Simulation summary

V_O + H near the interface of a-Hf$_{0.5}$Zr$_{0.5}$O$_{2}$ on a-SiO$_{2}$ (1.2 Å into the amorphous Hf0.5Zr0.5O2 from interface 1) was studied in r2SCAN (remark: one site in one model; a metastable level in HSE06; the passivant doesn't stay bonded at the defect; the same calculation in HSE06 missed its lab check), where its defect level (+2/+1) above E$_{V}$ of a-Hf$_{0.5}$Zr$_{0.5}$O$_{2}$ equals 0.81 eV.